Calculated properties

When an O atom (bonded to 4 Hf at 2.15 to 2.27 Å; 2.5 Å from the defect's centre; 1.3 Å into the amorphous HfO2 from the SiO2/HfO2 interface nearest the channel's upper face) at an O vacancy (charge 0; 1.0 Å into the amorphous SiO2 from the SiO2/HfO2 interface nearest the channel's upper face) in a stack of HfO2/SiO2 on Si(110) is calculated with DFT-HSE06 (remark: one small model of the interface), the intrinsic-atomic-orbital (IAO) charge of O (ground state) is -0.81 e.
When an In atom (with a share of the trapped electrons; neighbours O at 2.14, 2.15 and 2.24 Å; nearest metal Zn at 2.52 Å; 1.83 Å from the defect) at an O vacancy with one H 2.7 Å away (charge -1; as H on metal; the missing O was bonded to 1 In, 1 Ga and 1 Zn; the metals nearest to the vacant site are Zn at 1.8 Å, In at 1.8 Å, In at 2.8 Å, In at 2.9 Å and Ga at 3.1 Å) in amorphous In-Ga-Zn-O (In:Ga:Zn = 4:2:3) is calculated with HSE06 ΔSCF on r²SCAN geometries (remark: not checked against measurements; a learned potential made the glass; metals trap two of the electrons, and in HSE06 such forms are almost never as stable as charge +1; without the cell's charged background, about 0.2 eV higher per unit of positive charge), the core-level In 3d binding-energy shift (relative to its element's mean in the defect-free film) is -0.53 eV.
When Ru_i in amorphous Sc₂O₃ (charge 0, mean over cells' lowest sites) is calculated with DFT-r2SCAN (remark: a learned potential made the glass), the Bader charge of Ru is 0.27 e and the net spin moment is 0.0 μB.
We ran harmonic transition-state theory on r²SCAN+rVV10//rev-vdW-DF2 on the reaction Si3H8* → SiH3SiH2* + SiH3* on Si-terminated IrSi(011) (axes b < a < c) precovered with 2.5 CH2CHCH2 per nm² (1.57 nm² cell) (remark: the same calculation in rev-vdW-DF2 missed its lab check on clean surfaces' barriers; the layer rearranges into a higher form than its reference, and a lower one may exist; the path may rise further; only an estimate, as no saddle converged; further bonds break past the saddle) and found that its log10 of the backward rate constant in s⁻¹ (300 °C, per site at unit coverages) is -21.5 and its log10 of the reaction probability per collision from the gas (300 °C, if the layer doesn't block it) is -7.6.
When the Cr-Al pair (Crᵢ–Al_Si) in Si (silicon) (charge 0, C3v symmetry) is calculated with DFT-r2SCAN, the bond length Al-Si (the shortest at the defect, 64-site cell, one k-point) is 2.351 Å and the net spin moment is 5 μB.
When a (10-12) slab of hexagonal Co (cobalt) [P6₃/mmc] (unreconstructed, terrace ending in a close pair of planes, vicinal to (10-11), lowest-energy edge termination in PBEsol, whose least coordinated atom is Co with 7 neighbours) is calculated with r²SCAN+rVV10 on rescaled PBEsol geometries (remark: not checked against measurements), the work function is 4.59 eV. Measurements on Co (phase not stated) find a work function of 5 eV (typical literature value).
We ran rev-vdW-DF2 on *CH₂ → *CH + *H on the Co/Si-terminated CoSi₂(110) facet (remark: a much lower path may exist) and found that its C-H distance in the transition state (breaking bond) is 1.68 Å, its magnitude of the transition state's imaginary frequency (rigid slab) is 640 cm-1, its net Bader charge on the adsorbate in the transition state is -1.38 e and its zero-point correction to the forward barrier is -0.14 eV.
We ran r²SCAN+rVV10 on AbA-BcB-AbA-BcB-CaC-stacked 5L MoSe₂ (sites lettered from the bottom, anions in capitals) (remark: not checked against measurements) and found that its mean electrostatic potential at layer 5's atoms minus layer 4's (from the bottom) is -55.7 mV and its electron transfer upward from layer 4 to layer 5 is 1.57 ×10¹² cm⁻².
We ran r²SCAN on r²SCAN+rVV10 geometries on a surface Zn atom (bonded to 4 O; 1.3 Å below the adsorbate-free surface's top heavy atom; one of 2 alike) beside the adsorbed product of the step O-H* + Ti(OiPr)4 → O-Ti(OiPr)3* + iPrOH on hydroxylated w-ZnO(0001) with a bridging OH coverage of 5.6 nm⁻² (coverage 0.92 per nm²) (remark: the slab has an unscreened polarization field; the product may have lower forms) and found that its Bader charge of Zn (ground state) is 1.29 e and its Bader charge of Zn (with the core hole, counting its charge) is 1.86 e.
When cyclo[C(O)CCHCH₂CHCCH₂CH₂](ads) → CCHCH₂CHCCH₂CH₂CO(ads) on Pt(111) is calculated with rev-vdW-DF2 (remark: this method missed its lab check), the activation barrier from the adsorbed reactant is 0.97 eV.
We ran r²SCAN on r²SCAN+rVV10 geometries on a surface Hf atom (bonded to 4 F and 4 O; 2.2 Å below the adsorbate-free surface's top heavy atom; one of 2 alike) beside intact adsorbed benzotriazole on fluorinated monoclinic HfO2(-111), with 18.3 F per nm² (coverage 0.76 per nm²) (remark: the surface is metastable, as it has a lower form; a bond of the surface opens) and found that its Bader charge of Hf (ground state) is 2.73 e and its Bader charge of Hf (with the core hole, counting its charge) is 2.93 e.
We ran HSE06 on r²SCAN+rVV10 geometries on Hf₀.₂₅Zr₀.₇₅O₂ with the monoclinic P21/c structure, Sr acceptors on 3.12% of the cation sublattice, O-site vacancies (1.56%) providing charge compensation (stress-free, one quasi-random Zr24Hf7SrO63 cell) (remark: not checked against measurements) and found that its highest filled level relative to the polar Pca21 phase's (aligned at the anions) is 0.01 eV and its lowest empty level relative to the polar Pca21 phase's (aligned at the anions) is 0.10 eV.
We ran HSE06 on r²SCAN geometries on a Ga atom (bonded to 5 O; to 4 O without the defect; 2.84 Å from the defect) at interstitial H (charge -1; as a hydroxyl; nearest metals In at 2.6 Å, In at 2.6 Å, Ga at 2.7 Å, Ga at 2.8 Å and Ga at 3.0 Å) in amorphous In-Ga-Zn oxide (In:Ga:Zn = 1:2:1) (remark: such values missed their lab check; a learned potential made the glass; metals trap two of the electrons, and in HSE06 such forms are almost never as stable as charge +1; includes a lasting rearrangement of the glass; the sign means little, as η is near 1) and found that its quadrupole coupling C_Q of ⁷¹Ga is -25.2 MHz.
When the Si-Hf pair (Si_Ge–Hf_Ge) in alpha-quartz germanium oxide [P3₁21] (charge +1, spin 1/2, about C1 symmetry, nucleus: O with 1 Si at 1.69 Å and 1 Hf at 2.10 Å, with the most spin) is calculated with DD-PBE0 on HSE06 geometries (remark: HSE06, which gave the structure, may spread the hole too far), the isotropic ¹⁷O hyperfine coupling a is -53.0 MHz, the axial ¹⁷O hyperfine coupling b (A∥ = a + 2b) is -125 MHz, the quadrupole coupling eQVzz/h of ¹⁷O is -14.0 MHz and the net spin on the atom (in its Voronoi cell) is 0.833 electrons.
We ran r²SCAN ΔSCF on r²SCAN+rVV10 geometries on a C atom (in C6H18N3Ta; bonded to 3 H and N; one of 6 alike) of the adsorbed product of the step O-H* + O-Ta(NMe2)4* → (O)2Ta(NMe2)3* + HNMe2 (earlier: Ta(NMe2)5 binds at O-H and loses NMe2 as HNMe2) on hydroxylated (0001) surface of hexagonal La₂O₃ with 10.0 OH groups per nm² (coverage 0.83 per nm²) (remark: not checked against measurements; one of several forms of this termination; the surface is metastable, as it has a lower form; the product may have lower forms; a little less sure, as it converged slowly) and found that its core-level C 1s binding-energy shift (relative to C bonded to 3 H and N in gaseous Ta(NMe2)5) is -1.59 eV and its final-state (screening) part of the C 1s shift (relative to C bonded to 3 H and N in gaseous Ta(NMe2)5) is -0.80 eV.
We ran r²SCAN ΔSCF on an O atom (bonded to 1 Hf at 2.04 Å and 2 Zr at 2.15 to 2.16 Å; 3.3 Å from the defect's centre; 3.6 Å into the orthorhombic Hf0.5Zr0.5O2 from the electrode's outer plane that the polarization points towards) at an O vacancy (2.0 Å into the orthorhombic Hf0.5Zr0.5O2 from the electrode's outer plane that the polarization points towards) in a stack of W(001)/orthorhombic Hf₀.₅Zr₀.₅O₂/W(001) stack (remark: atoms' shifts narrowly missed their lab check; one small model of the interface; the shift's zero is unsure by a few tenths of an eV) and found that its core-level O 1s binding-energy shift (relative to the mean line 3 to 5.5 Å from the metal in the orthorhombic Hf0.5Zr0.5O2 without the defect) is -0.34 eV.